DFT results

crystal & system & theory & remark & log10 of the uptake rate on Cu(111) over that on SiO2 (150 °C) & log10 of the uptake rate on Cu(111) over that on SiO2 (250 °C) \\
\hline
bare Cu(111) versus amorphous SiO2 with 4.1 OH per nm² & initial uptake of (diisopropylamino)silane after the inhibitor butanethiol (100 Pa; a full layer wherever it stays), precursor at 10 Pa & transition-state theory on optB88-vdW//r2SCAN+rVV10 (no better than guessing on published processes) & r2SCAN+rVV10 missed its lab check on sticking probabilities; first steps on ideal surfaces, not a film's selectivity; one patch of a glass that a learned potential made; the reference surface relaxed to a lower form; the slab has a lower form; this approach missed its lab check on selectivity; uptake on Cu(111) is rough & -37.8 & -31.6 \\